{"formula": "Al5Pd3Y2", "sg": "Cmc2_1", "xc": "DFT-r2SCAN", "mean Bader charge (Y) [e]": 1.63, "mean Bader charge (Pd) [e]": -2.86, "mean Bader charge (Al) [e]": 1.06}
{"formula": "Sn3Sr9N2", "sg": "P-3m1", "xc": "DFT-r2SCAN", "log moment slope with log volume": 0.02, "hydrostatic bulk modulus [GPa]": 34.5}
{"formula": "InIrSe3", "sg": "C2", "xc": "r²SCAN+rVV10", "volume [Å³ per atom]": 23.6}
{"formula": "Sr2YRhO6", "sg": "P21/c", "xc": "DFT-r2SCAN", "plasma frequency [eV]": 1.56, "rms Fermi velocity [×10⁵ m/s]": 1.84, "resistivity times mean free path [×10⁻¹⁶ Ω m²]": 40.7, "lowest plasma frequency [eV]": 1.43, "highest plasma frequency [eV]": 1.68, "resistivity times mean free path along best axis [×10⁻¹⁶ Ω m²]": 36.4}
{"formula": "Ni2ThB2C", "sg": "I4/mmm", "xc": "DFT-r2SCAN", "unscreened plasma energy of free electrons [eV]": 5.24, "least unscreened plasma energy over polarisations [eV]": 4.80, "lowest plasmon [eV]": 16.88, "sunlight absorbed by an opaque piece [%]": 44, "daylight through a 10 nm film [%]": 22, "width of hyperbolic range [eV]": 0.07}
{"formula": "SrLiN", "sg": "Pnma", "xc": "DFT-HSE06", "theoretical least direct gap [eV]": 1.66, "theoretical band gap with spin-orbit coupling [eV]": 1.63}
{"formula": "Rh8Mg3La", "sg": "R3m", "xc": "DFT-r2SCAN", "absorption of a small sphere in water (400 to 700 nm) [μm²/μm³]": 15, "absorption of a small sphere in water (700 to 1350 nm) [μm²/μm³]": 2.8}
{"formula": "Hf4AuC2As", "sg": "P-6m2", "xc": "DFT-r2SCAN", "volume [Å³ per atom]": 16.1}